Simulation summary

Calculations on K2MnV2O7 in C2/c with Boltzmann equation in r2SCAN+rVV10 yield a share of the lattice thermal conductivity that is tunnelling between modes at 300 K by the Boltzmann equation in r2SCAN of 40.72 % and a mean width of the phonons, as a share of their frequency, at 300 K by the Boltzmann equation in r2SCAN of 5.38 %.
Calculations on La4O4S3 in Amm2 with Boltzmann equation in r2SCAN yield a share of the lattice thermal conductivity that is tunnelling between modes at 300 K by the Boltzmann equation in r2SCAN of 3.51 %, a ratio of the best direction's lattice thermal conductivity to the worst's at 300 K by the Boltzmann equation in r2SCAN of 2.16, a lattice thermal conductivity in its worst direction at 300 K by the Boltzmann equation in r2SCAN of 3.58 W/(m K), a mean width of the phonons, as a share of their frequency, at 300 K by the Boltzmann equation in r2SCAN of 1.77 % and a mean lattice thermal conductivity in r2SCAN at 300 K of 5.9 W/(m K).
Calculations on BeH2 in P4_12_12, tetragonal with Boltzmann equation in r2SCAN yield a share of the lattice thermal conductivity that is tunnelling between modes at 300 K by the Boltzmann equation in r2SCAN of 3.59 %, a ratio of the best direction's lattice thermal conductivity to the worst's at 300 K by the Boltzmann equation in r2SCAN of 1.28, a lattice thermal conductivity in its worst direction at 300 K by the Boltzmann equation in r2SCAN of 13.11 W/(m K), a mean width of the phonons, as a share of their frequency, at 300 K by the Boltzmann equation in r2SCAN of 3.39 % and a mean lattice thermal conductivity in r2SCAN at 300 K of 14.3 W/(m K).